Calculated properties

compound	space group	system	theory	remark	result
GeSi7	Cm, monoclinic	+1.6% biaxial strain in the (010) plane, other dimensions held	r2SCAN	doubtful	energy relative to the unstrained structure 7.377 meV per atom
KScS2	P63/mmc	-	HSE06	-	calculated lowest direct band-gap energy E_dir 3.675 eV
WMo2Ni2	I4mm, tetragonal	-2.4% uniaxial strain along [001], other dimensions held	r2SCAN	-	mean distance to the closest neighbouring atom 2.509 angstrom; min. Ni–1NN distance 2.463 angstrom; distance from nickel to the furthest atom in its first coordination sphere 3.128 angstrom
zirconium(IV) selenide	R-3m, rhombohedral	-	r2SCAN+D3(BJ)	-	arithmetic mean of the Voigt and Reuss shear moduli 16.85 GPa; VRH Young's modulus 43.23 GPa; C11 115.0 GPa; C12 24.39 GPa; C13 9.42 GPa
Sc4AsSe3	Cmmm, orthorhombic	+3% uniaxial strain along [010]	HLE17	-	calculated energy gap 0.00 eV
Ta2ZnC	R-3m, rhombohedral	on the lattice of Mo2ZnC	PBEsol	-	calculated energy gap 0.00 eV
Mo2S2SeTe	-	two-dimensional crystal	HSE06	-	calculated lowest direct band-gap energy E_dir 1.812 eV
α-silver gallate	R-3m, rhombohedral	-	r2SCAN	-	m_e* 0.35 m_e
Sr3GeO5	P-43m, cubic	-	PBEsol	-	m_e* 0.38 m_e
CeTi2B2	I4/mmm, tetragonal	-	r2SCAN	-	average DOS within approximately ±0.2 eV of the Fermi level 1.174 states/eV per atom
In3GaAl3Sb7	R3m, rhombohedral	-	HSE06	-	calculated energy gap 0.67 eV
AgC4P3	Ima2	-	PBEsol+D3(BJ)	doubtful: the gap is so narrow that the bands may be crossed or inverted	calculated energy gap 0.10 eV
CoAg2Cu3Sn6	P3m1, trigonal	-	PBEsol	-	average DOS within approximately ±0.4 eV of the Fermi level 0.431 states/eV per atom
BaSrY2O5	P-1	P-1 order with 100% unlike pairs	SevenNet-l3i5+D3(BJ) (machine-learned potential)	-	compression modulus 103 GPa
CsO2Cl	Cmcm, orthorhombic	-1.5% biaxial strain in the (100) plane	r2SCAN	-	atomic volume 22.7 A^3/atom
GaAl3BP5	R3m, rhombohedral	-	PBEsol	-	atomic volume 18.6 A^3/atom
Cd2Pb2SeTe3	Fmm2, orthorhombic	-	HSE06	-	calculated energy gap 1.18 eV
Tl2Mn3Se4	Fmmm, orthorhombic	-	PBEsol+SOC	not the ground state	maximum atom-resolved spin moment 3.022 Bohr magnetons; highest atom-resolved orbital moment m_L in absolute value 0.055 Bohr magnetons
CrNbCN	P4/mmm, tetragonal	-	r2SCAN	-	average DOS within approximately ±0.4 eV of the Fermi level 0.337 states/eV per atom; maximum atom-resolved spin moment 2.798 Bohr magnetons
N2S3O2	C2/c, monoclinic	-	HSE06+D3(BJ)	-	calculated lowest direct band-gap energy E_dir 2.283 eV
BaSrHf2O6	P4/mmm, tetragonal	-	r2SCAN	doubtful	hole effective mass (harmonic mean over directions) 1.258 m_e
W3Pt	Pm-3n	-	r2SCAN	-	formation energy per atom 0.03 eV per atom
Al2TeSe4	C2/m, monoclinic	-	SCAN	doubtful: it includes the strain energy of another functional's geometry	formation energy per atom -0.71 eV per atom
Zn2SeO	P-4m2, tetragonal	-	PBEsol	-	C33 97.71 GPa; C44 35.49 GPa; Poisson's ratio (Voigt–Reuss–Hill average) 0.352; isotropic aggregate V_P 4.857 km/s; polycrystalline transverse sound velocity 2.324 km/s; θ_D from the mean sound velocity 306.7 K
InGaPAs	Pmn21, orthorhombic	-	MACE-MPA-0 (machine-learned potential)	-	atomic volume 25.1 A^3/atom
Pd5Cu4	I4/mmm, tetragonal	+2% biaxial strain in the (100) plane	AM05	-	average DOS within approximately ±0.2 eV of the Fermi level 0.818 states/eV per atom
MnFe3C4	Pmm2, orthorhombic	on the lattice of MnFe3B4	LDA	doubtful: a control may not isolate what it is meant to, or may not be quite as described	average DOS within approximately ±0.2 eV of the Fermi level 0.628 states/eV per atom; spin polarisation near the Fermi level -23.35 %; maximum atom-resolved spin moment 1.409 Bohr magnetons; magnetocrystalline anisotropy per atom (positive favours an easy axis over an easy plane) 0.024 meV per atom; uniaxial magnetocrystalline anisotropy constant K_u (positive for easy axis) 0.518 MJ/m³; orbital magnetic moment μ_L of the most magnetic species -0.009 Bohr magnetons
HgZn3SSe3	Cm, monoclinic	-1.2% biaxial strain in the (001) plane	r2SCAN	-	atomic volume 23.2 A^3/atom
Al2ZrO5	Cmcm, orthorhombic	-	PBEsol	-	atomic volume 11.1 A^3/atom
Y3Co2In4	P-6, hexagonal	-	HSE06	-	average DOS within approximately ±0.2 eV of the Fermi level 0.495 states/eV per atom
LuCr2AlO6	R3	-	WC	-	maximum atom-resolved spin moment 2.739 Bohr magnetons
BaIrPb	P4/nmm, tetragonal	at 4 GPa	PBEsol	-	atomic volume 26.2 A^3/atom